When CH3C(O)2CHC(CH2)O* → CH3C(O)2CC(CH2)O* + H* on Mo(111) is calculated with harmonic transition-state theory on optB88-vdW//rev-vdW-DF2 (remark: the same calculation in rev-vdW-DF2 missed its lab check on barriers), the lg(k_fwd/s⁻¹) at 200 °C is 4.2, the lg(k_fwd/s⁻¹) at 300 °C is 5.8, the lg(k_fwd/s⁻¹) at 400 °C is 6.9 and the lg(k_rev/s⁻¹) at 300 °C, site-normalised, unit coverages is 4.4.
When the reaction Ru(dmbd)(CO)3* → Ru(CO)3* + dmbd* on Ru(10-15) (dmbd: 2,3-dimethylbutadiene) is calculated with harmonic transition-state theory on r2SCAN+rVV10//rev-vdW-DF2 (remark: the same calculation in rev-vdW-DF2 missed its lab check on barriers; the path may rise further; it probably has a faster way to split; only an estimate, as no saddle converged), the lg(k_fwd/s⁻¹) at 200 °C is 4.7, the lg(k_fwd/s⁻¹) at 300 °C is 6.3, the lg(k_fwd/s⁻¹) at 400 °C is 7.4, the lg(k_rev/s⁻¹) at 300 °C, site-normalised, unit coverages is -12.2 and the common logarithm of the reaction probability per molecule striking the surface from the gas at 300 °C is 0.0.